Computed values

DFT (r2SCAN) run on CeRu2CP (Cmcm) finished: mean Ce Bader volume = 17.9 Å^3, mean Ru Bader volume = 15.5 Å^3, mean C Bader volume = 11.2 Å^3, mean P Bader volume = 15.3 Å^3
DFT (r2SCAN) run on orthorhombic Ba6 In1 Mg2 (Fmmm) finished: μ0M = 0.005 T, spin polarization at the Fermi level = 1 %
r2SCAN+U run on Ag3NiPd3O8 (C2/m) finished: (ρλ)_max (worst transport axis) = 78.9 ×10⁻¹⁶ Ω m², spin polarisation of the current = -11 %
DFT (r2SCAN) run on hexagonal Be1 La3 S7 Ti1 (P63) finished: maximum spin moment within an atomic sphere = 0.44 Bohr magnetons, energy difference E_non-AM − EAM between the most stable non-altermagnetic and altermagnetic orders = -4.5 meV per magnetic atom
DFT (r2SCAN) run on tetragonal Co5 Ir4 (I4/mmm) finished: bare Drude plasma energy = 5.69 eV, unscreened plasma energy (minimum over polarisation directions) = 5.54 eV, plasmonic figure of merit −ε′/ε″ at 633 nm = 0.54, αs (opaque sample) = 27 %, visible light transmittance of a 10 nm film = 14 %, bandwidth of hyperbolic dispersion = 0.00 eV
DFT (r2SCAN) run on tetragonal Au3 Ba1 Si1 (P4/nmm) finished: atomic volume = 22.8 Å³ per atom
r2SCAN+rVV10 run on monoclinic Gd1 I4 (C2/m) finished: Gd 5d orbital occupancy per atom = 1.8, Gd 4f orbital occupancy per atom = 7.1, occupied Gd 4f band center relative to the valence band maximum = -4.81 eV, I 5p orbital occupancy per atom = 5.2, occupied I 5p band center relative to the valence band maximum = -1.62 eV
DFT (r2SCAN) run on La2Au5Al3 (Ibam) finished: atomic volume = 21.2 Å³ per atom